1. (100) face of germanium in the 2×1 reconstruction, with each dimer passivated by one OH and one H and OH confined to one side of the row, etch step (*Ge)2(*GeH)Ge(OH) + HCl(g) → (*Ge)(*GeH)GeCl(OH) + *GeH (HCl breaking the Ge-Ge back bond), at the Ge (initially O 1.80 Å, Ge 2.44/2.45/2.52 Å) where the 2.45 Å bond breaks, 1.28 nm² cell area: HSE06-D3(BJ)//r2SCAN+rVV10 with a ωB97M-V cluster correction (remark: r2SCAN+rVV10 missed its lab check on barriers; a higher saddle may lie on the way; a lower path may exist; a proton is already shared or passed in the adsorbed state; the saddle covers only a later part of the step) energy barrier from the adsorbed reactants to the transition state 2.36 eV
2. Si₀.₅Ge₀.₅(100) surface with OH on the Si atom and H on the Ge atom of every dimer, on alternating sides of the dimer row, etch step (*GeH)(*Si)2Si(OH) + HCl(g) → (*GeH)(*Si)2SiCl + H2O(g) (HCl replacing OH), attack on the 1.66 Å bond of Si, initial distances to O, Si, Si and Ge of 1.66, 2.35, 2.36 and 2.47 Å respectively, 1.22 nm² slab cell: HSE06-D3(BJ)//r2SCAN+rVV10 (remark: r2SCAN+rVV10 missed its lab check on barriers; one random arrangement of the alloy) energy barrier from the adsorbed reactants to the transition state 0.79 eV, energy of the transition state with respect to the infinitely separated reactants 0.32 eV, E(TS) − E(adsorbed products) 1.02 eV
3. hydroxylated α-cristobalite SiO₂(101) (single silanols, 4.9 OH/nm²), reaction O-H* + SiHMe(OEt)2 → O-SiHMe(OEt)* + EtOH (first ligand exchange), in-plane supercell area of 1.63 nm²: r2SCAN+rVV10 (remark: this method missed its lab check on barriers) E_a (from the adsorbed state) 1.18 eV, barrier height measured from the separated reactants 0.09 eV, E(TS) − E(adsorbed products) 1.15 eV, effective barrier with desorption included (largest climb from any state to a later one along the reaction path) 1.18 eV
4. Si(111) with one H bonded to every outermost Si atom, etch step (*Si)GeBr3 + H(g) → *Si• + GeHBr3(g) (H• breaking the last Ge-Si back bond, from the Ge side), surface area of 1.15 nm² per cell: RPBE//r2SCAN+rVV10 (remark: r2SCAN+rVV10 missed its lab check on barriers; semilocal DFT tends to lower or remove radicals' barriers) intrinsic activation energy (relative to the adsorbed reactant) 0.29 eV, E_TS − E_separated reactants 0.36 eV
5. otherwise clean GaAs(001)-c(4×4)α, reaction CH3* + H* → CH4(g) (recombinative desorption) at the two atoms of one dimer (Ga-CH3 and As-H), for the centre dimer of a block in a cell of 1.28 nm²: RPBE//r2SCAN+rVV10 (remark: r2SCAN+rVV10 missed its lab check on barriers; the surface rearranged as it relaxed) energy barrier 1.43 eV, reverse activation barrier measured from the adsorbed final state 2.03 eV
6. Ti(0001) + 3.4 Cl nm⁻² (terrace), etch step *TiCl2 + *Cl → TiCl3(g) (the Ti is an adatom, and takes Cl from the terrace), surface area of 1.19 nm² per cell: r2SCAN+rVV10 (remark: not checked against measurements; r2SCAN+rVV10's magnetism here may be an artefact) E_a (relative to an intermediate) 0.78 eV, E_a,reverse relative to an intermediate 0.58 eV
7. otherwise hydrogen-covered 4H-SiC(0001̄), reaction PH3(g) → PH2* + H* (dissociative adsorption) at two neighbouring top atoms (bare C and bare C), A = 0.98 nm² per surface cell: rev-vdW-DF2//r2SCAN+rVV10 (remark: r2SCAN+rVV10 missed its lab check on barriers; a spin crossing wasn't calculated) activation barrier from the adsorbed state -0.01 eV, E_TS − E(separated reactants) -1.71 eV, E_a,rev 2.29 eV
8. β-Si3N4(0001) with 6.0 NH2 and 6.0 NH per nm², etch step (*N)2(*NH)Ti(NH2) + HF(g) → (*N)2(*NH)TiF + NH3(g) (HF replacing NH2; Ti in place of the reacting Si atom), 1.50 nm² cell: HSE06-D3(BJ)//r2SCAN+rVV10 (remark: r2SCAN+rVV10 missed its lab check on barriers; a higher saddle may lie on the way; the saddle covers only a later part of the step) E_a from the start of the path 0.02 eV, energy of the transition state with respect to the infinitely separated reactants -1.21 eV, effective barrier (largest energy rise from an earlier to a later state along the pathway, including desorption) 0.25 eV
9. hydroxylated α-Al2O3(0001), with 15.3 bridging OH per nm², reaction O-H* + V(NMe2)4 → O-V(NMe2)3* + HNMe2 (first ligand exchange), 1.37 nm² cell: ωB97M-V//r2SCAN+rVV10 (remark: r2SCAN+rVV10 missed its lab check on barriers) activation barrier from the adsorbed state 1.21 eV, E_TS − E(separated reactants) 0.35 eV, reverse activation barrier measured from the adsorbed final state 1.72 eV, overall reaction barrier, maximum energy rise from any state to a subsequent state, including product desorption 1.21 eV
10. fluorinated β-Ga₂O₃ (010) surface with an F coverage of 11.6 nm⁻², ligand transfer F* + CH3OH → OCH3* + HF, which hands OCH3 to a top Ga atom (originally bonded to 3 F and 2 O), surface area of 1.37 nm² per cell: rev-vdW-DF2//r2SCAN+rVV10 (remark: r2SCAN+rVV10 missed its lab check on barriers; the surface is metastable, as it has a lower form) intrinsic activation energy (relative to the adsorbed reactant) 1.09 eV, E_TS − E_separated reactants -0.51 eV, reverse reaction barrier with the products still adsorbed 0.76 eV, overall activation energy with desorption included, taken as the largest climb from any state to a later one 1.37 eV
11. fluorinated (111) surface of cubic bixbyite Y₂O₃, 3.1 F atoms/nm², ligand transfer F* + SiCl2(CH3)2 → Cl* + SiFCl(CH3)2, which hands Cl to a top Y atom (originally bonded to 3 O and 3 F), surface area of 1.94 nm² per cell: rev-vdW-DF2//r2SCAN+rVV10 (remark: r2SCAN+rVV10 missed its lab check on barriers; the reagent may bind far more strongly at the surface's O) intrinsic activation energy (relative to the adsorbed reactant) 1.11 eV, overall activation energy with desorption included, taken as the largest climb from any state to a later one 1.11 eV
12. OH-terminated amorphous HfO₂ (6.7 OH nm⁻²), reaction O-Zr(C5H5)(NMe2)2* + H2O → O-Zr(C5H5)(NMe2)(OH)* + HNMe2 (co-reactant's ligand exchange; following O-H* + ZrCp(NMe2)3 → O-Zr(C5H5)(NMe2)2* + HNMe2; the grafted Zr is bonded to one O and one OH of the surface), in-plane supercell area of 1.19 nm²: RPBE//r2SCAN+rVV10 (remark: r2SCAN+rVV10 missed its lab check on barriers; one patch of a glass that a learned potential made) E_a (from the adsorbed state) 0.67 eV, barrier height measured from the separated reactants 0.47 eV, E_b,rev from an intermediate state 0.89 eV, effective barrier with desorption included (largest climb from any state to a later one along the reaction path) 0.67 eV